First-principles data

When the In + Ba system (two neutral atoms in free space) (energies in the center-of-mass system, collision at zero impact parameter, lowest state found) is calculated with scalar-relativistic LDA (remark: not checked against measurements), the distance of closest approach (at 1000 eV) is 0.736 Å and the distance of closest approach (at 3000 eV) is 0.531 Å.
We ran scalar-relativistic MP2 on the Co + Ta system (two neutral atoms in free space) (energies in the center-of-mass system, collision at zero impact parameter, lowest state found) (remark: not checked against measurements; lacks spin-orbit coupling, which matters here) and found that its distance of closest approach (at 100 eV) is 1.033 Å.
When the He + Tc system (two neutral atoms in free space) (energies in the center-of-mass system, collision at zero impact parameter, lowest state found) is calculated with scalar-relativistic LDA (remark: not checked against measurements), the distance of closest approach (at 1000 eV) is 0.265 Å and the distance of closest approach (at 3000 eV) is 0.149 Å.
We ran scalar-relativistic CCSD(T) on the C + Na system (two neutral atoms in free space) (energies in the center-of-mass system, collision at zero impact parameter, lowest state found) (remark: not checked against measurements) and found that its distance of closest approach (at 1000 eV) is 0.2581 Å and its distance of closest approach (at 3000 eV) is 0.1402 Å.